Calculated properties

LAK on r2SCAN geometries gives a Ga atom (bonded to 4 O; 3.07 Å from the defect) at an O vacancy holding two H (charge 0; as two H on metals; the missing O was bonded to 1 In, 1 Ga and 2 Zn; nearest metals Ga at 1.8 Å, Zn at 2.0 Å, In at 2.2 Å, Zn at 2.3 Å and In at 3.6 Å) in melt-quenched amorphous InGaZnO4 (quench rate 270 K/ps) (remark: such values missed their lab check; a learned potential made the glass; the sign means little, as η is near 1) a quadrupole coupling C_Q of ⁷¹Ga of 12.9 MHz.
HSE06 on r2SCAN geometries gives a Ga atom (bonded to 4 O; 3.16 Å from the defect) at an O vacancy holding one H (charge -1; as H on metal; the missing O was bonded to 1 Ga and 3 Zn; nearest metals Ga at 1.6 Å, Zn at 1.6 Å, Ga at 2.0 Å, Ga at 3.2 Å and Ga at 3.3 Å) in amorphous In-Ga-Zn oxide (In:Ga:Zn = 1:3:2) (remark: such values missed their lab check; a learned potential made the glass; it may ionize in a larger cell; metals trap two of the electrons, and in HSE06 such forms are almost never as stable as charge +1; the sign means little, as η is near 1) a quadrupole coupling C_Q of ⁷¹Ga of -10.2 MHz.
LAK on r2SCAN geometries gives a Ga atom (bonded to 4 O at 1.82 to 1.90 Å) (the higher in coupling of 2 such) in Ga2O3 in the amorphous phase (pristine structure from quench run 1) (remark: such values missed their lab check; a learned potential made the glass) a quadrupole coupling C_Q of ⁷¹Ga of 17.1 MHz.
r2SCAN predicts that a Ga atom (bonded to 5 O at 1.86 to 2.11 Å) in amorphous multicomponent oxide with In, Ga and Zn cations in a mole ratio of 2:2:1 (pristine structure from quench run 3) (remark: such values missed their lab check; a learned potential made the glass) has a quadrupole coupling C_Q of ⁷¹Ga of 19.1 MHz and a field-gradient asymmetry η of 0.42.